- Nd2Te3 in Pnma, at 300 K: r²SCAN+rVV10 cubic-to-harmonic force ratio in percent at classical thermal displacements 18, four-phonon scattering as a percentage of all scattering of heat-carrying phonons 8, wave-like tunneling share of κL in percent 10
- NdCrGe3 in P63/mmc: r²SCAN percentage change in lattice constant a for a volume change of 1% 0.26, Δc/c0 in percent at a ΔV/V0 of 1% 0.48